Simulation summary

According to ωB97M-V//r2SCAN+rVV10, the reaction C4H10O3P* + H2O → BuPO3H2 + OH* at a full inhibitor layer of butylphosphonic acid (bound by BuPO3H2 + OH* → PC4H10O3* + H2O; 4.5 per nm²) on hydroxylated ZrO₂(1̄11) in the monoclinic phase, with 4.5 bridging OH/nm² (cell footprint 1.33 nm²) (remark: r2SCAN+rVV10 missed its lab check on layers' densities and losses; the reference surface relaxed to a lower form) has a reaction energy to the adsorbed products, relative to the separated reactants of 0.44 eV. According to rev-vdW-DF2//r2SCAN+rVV10, the reaction HfCl4 → HfCl3* + Cl* on OH-terminated amorphous TiO₂ (4.1 OH nm⁻²) (cell footprint 1.46 nm²) (remark: not checked against measurements; one patch of a glass that a learned potential made; other bonds change too) has a reaction energy to the adsorbed products, relative to the separated reactants of -1.35 eV. According to rev-vdW-DF2//r2SCAN+rVV10, the reaction OH* + HCOOH → O2CH* + H2O on methylated amorphous SiO₂ with 2.8 Si-CH₃/nm² and 1.4 OH/nm² (model of SiOCH) (cell footprint 1.45 nm²) (remark: not checked against measurements; one patch of a glass that a learned potential made; the slab may have a lower form) has a reaction energy to the adsorbed products, relative to the separated reactants of -0.20 eV, a reaction energy from the separated reactants to the separated products of 0.12 eV and a by-product desorption energy of 0.32 eV. At the rev-vdW-DF2 level, the reaction Ir(acac)(CO)2* → Ir(acac)(CO)* + CO* on Ir(211) (acac: acetylacetonate) (remark: this method puts whole depositions too far uphill) shows a reaction energy at infinite separation of the adsorbed species of -0.58 eV.